Computed values

According to r²SCAN+rVV10 with dielectric-dependent hybrid r²SCAN band edges, F-43m GaSb(110) on I-42d AgInSe2(110) (remark: not checked against measurements) has a valence-band offset (GaSb minus AgInSe2) of 1.15 eV and a conduction-band offset (GaSb minus AgInSe2) of 0.68 eV.
According to r²SCAN+rVV10 with HSE06 band edges, the Ba2MgWO6(110)/BaMgF4(010) heterojunction has a valence-band offset (Ba2MgWO6 minus BaMgF4) of 3.39 eV and a conduction-band offset (Ba2MgWO6 minus BaMgF4) of -1.79 eV.